hexagonal AgPdMg in P6₃/mmc by r2SCAN meta-GGA -> E_f -0.4 eV per atom
trigonal MnLi₂N₂ in P3̄m1 by r2SCAN shifted to the HSE06 gap -> n(E ⊥ c) at 589 nm 3.82, c-axis refractive index at 589 nm 2.86
Cs3NaAu2P2 in Pm by r2SCAN+rVV10 shifted to the HSE06 gap -> n at 589 nm along the indicatrix axis 29° from the crystallographic c axis 2.52, RI at 589 nm (vibration direction 45° from a) 3.48, b-axis refractive index at 589 nm 3.88
Na3OCl in Pm-3m by r2SCAN meta-GGA -> V_zz at the Na nucleus -4.82 ×10²¹ V/m², asymmetry parameter of the electric field gradient at Na 0.00, magnitude of the Na quadrupole coupling constant 12.1 MHz, highest zero-field quadrupole resonance frequency of the Na nuclei 6.06 MHz, V_zz at the O nucleus 0.00 ×10²¹ V/m², V_zz at the Cl nucleus 0.00 ×10²¹ V/m²
triclinic C₁₇H₂₃Cl₂N₃O₂Zn in P1 by r2SCAN+rVV10 shifted to the HSE06 gap -> direct absorption onset at α = 1 μm⁻¹ 3.99 eV, calculated absorption edge offset above E_g 0.16 eV, direct absorption onset at α = 10 μm⁻¹ 4.15 eV, direct optical absorption coefficient α at λ = 589 nm 0.00 per μm, ideal solar cell efficiency η (thickness L = 0.5 μm, direct absorption) 0.0 %
hexagonal PbPdY in P6̄2m by r2SCAN meta-GGA -> Pb 6p orbital occupancy per atom 2.8, lead 6p band centre (filled states only, Fermi level at zero) -2.78 eV
tetragonal Zr₈Sc₂O₁₉ in P4̄m2 by r2SCAN meta-GGA -> bulk modulus divided by modulus of rigidity 2.46, longitudinal elastic wave velocity (v_l) 7.49 km/s, v_t 3.85 km/s, Debye-averaged speed of sound 4.31 km/s, θ_Debye 571 K, minimal lattice thermal conductivity (k_min) 1.7 W/(m·K)
goethite (FeO₂H) in Pnma by r2SCAN+U -> V_zz at the Fe nucleus 2.31 ×10²¹ V/m², asymmetry parameter of the electric field gradient at Fe 0.18, V_zz at the H nucleus 3.34 ×10²¹ V/m², asymmetry parameter of the electric field gradient at H 0.02, magnitude of the H quadrupole coupling constant 0.231 MHz, highest zero-field quadrupole resonance frequency of the H nuclei 0.174 MHz
orthorhombic InP₅ in Pmc2₁ by r2SCAN+SOC -> r2SCAN+SOC band gap 0.64 eV
Li3GaAl2O6 in C2/m by r2SCAN meta-GGA -> calculated lowest direct bandgap 6.41 eV
hexagonal AlNbNi₂ in P6₃/mmc by r2SCAN meta-GGA -> Re(ε) at 633 nm 23, dielectric loss factor ε″ at 633 nm wavelength 34
tetragonal CuPdBa₂N in P4/mmm by r2SCAN meta-GGA (remark: metallic, and in good metals electrons carry most of the heat) -> bulk modulus divided by modulus of rigidity 2.08, longitudinal elastic wave velocity (v_l) 3.86 km/s, v_t 2.09 km/s, Debye-averaged speed of sound 2.33 km/s, θ_Debye 242 K, minimal lattice thermal conductivity (k_min) 0.54 W/(m·K)